Calculated properties

crystal; symmetry; system; theory; remark; result
unmodified RuAl (110) surface; -; ordered monolayer of the phosphonic acid C11H25O4P (R-PO(OH)2 → RPO3H* + ½ H2, R = 11-hydroxyundecyl), areal density 3.19 nm⁻², 2-molecule supercell; BEEF-vdW on rev-vdW-DF2 geometries; "this kind of calculation missed its lab check; r2SCAN+rVV10's magnetism here may be an artefact; such changes were mostly too negative"; change in work function on coating -0.57 eV
gas-phase dissociative electron attachment e⁻ + La(vinyl)3 → La(vinyl)2 + C2H3⁻; -; -; ωB97M-V//ωB97X-D3(BJ); not checked against measurements; thermochemical threshold energy at 0 K 2.75 eV
tungsten(IV) sulfide (WS₂); P6₃/mmc; 2H structure, (0001)[11̄00] shear strain applied, other strain components free to relax; optB88-vdW; "the same calculation in r2SCAN+rVV10 missed its lab check; the crystal gives way abruptly"; ideal shear strength (first peak of the true stress) 0.49 GPa
amorphous InZnO_x (In/Zn = 1/2); -; "O atom (bonded to 1 In and 3 Zn; 3.36 Å from the defect) at an O vacancy with one H 2.9 Å away (charge -1; as H on metal; the missing O was bonded to 4 Zn; the metals nearest to the vacant site are Zn at 1.5 Å, Zn at 1.6 Å, Zn at 1.8 Å, Zn at 2.3 Å and Zn at 3.2 Å)"; HSE06 on r2SCAN geometries; "such values missed their lab check; a learned potential made the glass; it may ionize in a larger cell; metals trap two of the electrons, and in HSE06 such forms are almost never as stable as charge +1"; quadrupole coupling C_Q of ¹⁷O -1.52 MHz
amorphous InGaO_x (In/Ga = 3/1); -; "In atom (bonded to 6 O; to 5 O without the defect; 3.76 Å from the defect) at an O vacancy with one H 2.3 Å away (charge -1; as H on metal; the missing O was bonded to 3 In; the metals nearest to the vacant site are In at 1.3 Å, In at 2.0 Å, In at 2.5 Å, In at 3.7 Å and In at 3.8 Å)"; LAK on r2SCAN geometries; "such values missed their lab check, which had only other elements; a learned potential made the glass; the structure isn't a minimum in HSE06; it may ionize in a larger cell; metals trap two of the electrons, and in HSE06 such forms are almost never as stable as charge +1"; quadrupole coupling C_Q of ¹¹⁵In -341 MHz
nickel monoaluminide (NiAl); Pm3̄m; random distribution of S on the Al sublattice, c = 11.8/100 per lattice site, or 24% relative to Al sites only, static ions, directional average; r2SCAN + Kubo-Greenwood on PBEsol geometries; "the lattice partly rebuilt itself on relaxing; not fully relaxed"; "residual resistivity 133 μΩ cm; residual resistivity per defect concentration 11 μΩ cm per % of sites"
MgZnO₂:Ga (space group Pmc2₁) with Ga substituting 12.5% of Mg, [Ga_Mg] = 2.6×10²¹ cm⁻³; -; ordered alloy, periodically repeated neutral dopants, lattice constants fixed at the undoped r2SCAN values, no SOC; LAK on r2SCAN geometries; the same calculation in HSE06 missed its lab check; "Fermi level above the valence band edge 4.199 eV; rise of the absorption edge 1.370 eV; optical effective mass of the electrons 0.602 m_e; unscreened plasma energy 2.46 eV"
H loss from Si₂H₆* to give SiH₃SiH₂* and H* on the Si-terminated (101̄2) facet of TaSi₂ already carrying 6.5 I adatoms per nm²; -; 1.53 nm² surface supercell; r2SCAN+rVV10//rev-vdW-DF2; "the same calculation in rev-vdW-DF2 missed its lab check on clean surfaces' barriers; the surface itself rearranges; the layer rearranges into a higher form than its reference, and a lower one may exist; the search may have missed a lower arrangement of the layer; it binds differently on the clean surface; the clean surface's value is doubtful"; energy of the transition state less that on the clean surface, both relative to the gas 2.29 eV
interstitial O near the interface of HfO2 on GaN(0001); -; 4.4 Å into the amorphous HfO2 from interface 2, the N face, (000-1), of GaN against HfO2, bonded to 3 Hf + 1 O at charge 0, bonded to 4 Hf at charge -2; HSE; "one site in one model; this method missed its lab check"; isotropic O-17 hyperfine coupling of the atom with the most spin (charge state -1) -53.2 MHz
C on Si's site with added H near the interface of pseudomorphic Si0.75Ge0.25 on Si(001); -; Si side of interface 1, d = 3.4 Å; HISS; "one site in one model; shallow levels aren't counted"; "stable charge with the Fermi level at the VBM of Si0.75Ge0.25 1 e; stable charge with the Fermi level at the CBM of Si0.75Ge0.25 -1 e"
α-aluminium oxide; R3̄c; hafnium–calcium complex (Hf_Al–Ca_Al), charge -1, spin 1/2, about C3 symmetry, nucleus: Al with 6 O at 1.85 to 1.98 Å, 5.12 Å from the atom with the most spin, mean of 3 alike; PBEsol on HSE06 geometries; -; "quadrupole coupling eQVzz/h of ²⁷Al 2.19 MHz; net spin on the atom (in its Voronoi cell) 0.001 electrons"
surface-chlorinated monoclinic HfO₂(1̄11) (Cl coverage: 9.2 atoms/nm²); -; reaction Hf(dmae)2* + Cl* + Hdmae(g) → Hf(dmae)3* + HCl(g) (dmae = 2-dimethylaminoethoxide) at a top Hf atom (originally bonded to 4 O and 3 Cl), surface unit cell of 1.31 nm²; rev-vdW-DF2//r2SCAN+rVV10; "not checked against measurements; includes the strain of a crowded layer; may include a rearrangement of the surface"; reaction energy of the ligand's uptake -0.01 eV
w-aluminium nitride; -; vacancy–scandium complex (V_N–Sc_Al), charge -1, spin 1, about Cs symmetry, nucleus: N with 4 Al at 1.90 to 1.93 Å, 2.95 Å from the atom with the most spin; r2SCAN on HSE06 geometries; in a test radical the isotropic part was over 25% off the all-electron value; "isotropic ¹⁴N hyperfine coupling a 13.3 MHz; axial ¹⁴N hyperfine coupling b (A∥ = a + 2b) 1.14 MHz"
zinc blende aluminium antimonide; -; hafnium substituting for aluminum (Hf_Al), in the q = +1 charge state; r²SCAN; -; on-site force constant of Hf (in any direction) 11.2 eV/Å²
(001)-oriented polar orthorhombic ZrO₂ (space group Pca2_1) between short-circuited (110)-oriented iridium electrodes; -; 8 cation planes thick, fcc Ir strained to fit the film, abrupt single-domain model, polarization counted from cubic fluorite, polarized from bottom to top, with one O moved from the film's outermost layer into the electrode at the bottom interface, one per 80 Å², neutral cell, planes counted from the interface that the polarization points away from; r2SCAN+rVV10; not checked against measurements; "defect-induced band shift relative to the Fermi level in cation plane 7 -0.01 eV; defect-induced band shift relative to the Fermi level in cation plane 8 0.01 eV"
clean (111) surface of iridium; -; band of the Ir-H stretch of IrH bonded to 9 Ir (one mode per cell) at the reacting site after the step H2O → OH* + H* (H2O dissociates at a bond to H), 1.0 nm² supercell; GGA-PBEsol; "not checked against measurements; the product may have lower forms"; infrared intensity (per cell, field normal to the surface) 2.6 km/mol